Simulation summary

According to r²SCAN, Na2Si2O5 (I41) has an ε_inf of 2.23, a wavenumber of the softest optical phonon of 69 1/cm, a top of the phonon spectrum at Γ with the LO–TO correction applied of 1132 1/cm and a dielectric factor 1/ε∞ − 1/ε0 in the Fröhlich coupling of 0.243.
According to r²SCAN, N2TiZn (Pna21) has an ε_inf of 7.24, a lowest optical phonon frequency at Γ of 124 1/cm and a top of the phonon spectrum at Γ with the LO–TO correction applied of 822 1/cm.
At the r²SCAN level, BiIn2S4 (P4/nnc) shows an ε_inf of 6.21, a lowest optical phonon frequency at Γ of 25 1/cm, a top of the phonon spectrum at Γ with the LO–TO correction applied of 351 1/cm, a wavenumber of the lowest infrared-active vibration of 36 1/cm and a zero-frequency birefringence of 1.22.
According to r2SCANh, scheelite-type NaO4Re has an ε_inf of 2.85, a lowest optical phonon frequency at Γ of 81 1/cm and a top of the phonon spectrum at Γ with the LO–TO correction applied of 1013 1/cm.
According to r2SCANh, AlC4LiN8Sr2 (Pban) has an ε_inf of 3.30, a lowest optical phonon frequency at Γ of 57 1/cm and a top of the phonon spectrum at Γ with the LO–TO correction applied of 2272 1/cm.
At the r²SCAN level, O5Rb3Re (P-1) shows an ε_inf of 2.64, a lowest optical phonon frequency at Γ of 20 1/cm and a top of the phonon spectrum at Γ with the LO–TO correction applied of 883 1/cm.
According to HSE, KLaCu2B2S6 (P1) has an ε_inf of 4.57, a lowest optical phonon frequency at Γ of 41 1/cm and a top of the phonon spectrum at Γ with the LO–TO correction applied of 898 1/cm.
At the HSE06, on the structure from r2SCAN+U level, GeMnO5Ti (Pnnm) shows an ε_inf of 4.10.
At the HSEsol level, Au2Br6LuTl (P1) shows an ε_inf of 3.67, a lowest optical phonon frequency at Γ of 16 1/cm and a top of the phonon spectrum at Γ with the LO–TO correction applied of 248 1/cm.
According to r²SCAN, CsI6Pa (R-3m) has an ε_inf of 4.15.
At the r2SCANh level, MgZn3Si3As6S (R3) shows an ε_inf of 8.68, a lowest optical phonon frequency at Γ of 87 1/cm and a top of the phonon spectrum at Γ with the LO–TO correction applied of 421 1/cm.
At the HSEsol level, wurtzite AlAs (P63mc) shows an ε_inf of 8.20, a lowest optical phonon frequency at Γ of 73 1/cm and a top of the phonon spectrum at Γ with the LO–TO correction applied of 405 1/cm. Experimentally, AlAs (sphalerite, F-43m) has an electronic permittivity of 8.16 (extrapolated to high frequency).